Crystal; Space group; System; Functional; Mean radial displacement of the defect's first coordination shell (positive outward) [Å]; Largest host-atom relaxation distance [Å]
NaAcFeH6; P3m1; neutral Na-on-Fe antisite, 54-atom cell; r2SCAN meta-GGA; 0.486; 0.605